First-principles data

[r2SCAN] Fe2RhO (P3m1): occupation n_3d per Fe atom = 6.3, mean energy of the filled iron 3d states measured from the Fermi level = -3.66 eV, occupation n_4d per Rh atom = 8.4, mean energy of the filled rhodium 4d states measured from the Fermi level = -2.86 eV, occupation n_2p per O atom = 5.1, mean energy of the filled oxygen 2p states measured from the Fermi level = -5.54 eV
[r2SCAN] lithium dysprosium tetraphosphate (LiDyP₄O₁₂) (C2/c, No. 15): second-order elastic constant C44 = 36.7 GPa, second-order elastic constant C55 = 40.1 GPa, second-order elastic constant C66 = 25.7 GPa, second-order elastic constant C15 = 11.5 GPa, second-order elastic constant C25 = 5.8 GPa, second-order elastic constant C35 = 14.8 GPa
[r2SCAN+rVV10] CdAlI₄ (P1̄, No. 2): mean Bader charge on cadmium atoms = 0.53 e, mean Bader charge on aluminum atoms = 2.19 e, mean Bader charge on iodine atoms = -0.68 e
[HSE06] Rb₃Li₂PuBr₉ (P3̄m1, No. 164): computed minimum direct energy gap = 1.40 eV